Simulation summary

Pt(111)/Pca2_1-Hf0.5Zr0.5O2(111)/Pt(111) junction in short circuit, 6 cation planes thick, ordered alloy, fcc Pt strained to fit the film, abrupt single-domain model, polarization counted from cubic fluorite, with 1/2 N added for each outermost cation at its top interface | TASK on r²SCAN+rVV10 geometries (remark: not checked against measurements; an electrode reconstructed; such voltages were far off in lab checks, mostly with the wrong sign) | built-in voltage V_bi (top minus bottom electron barrier, D = 0) 0.11 V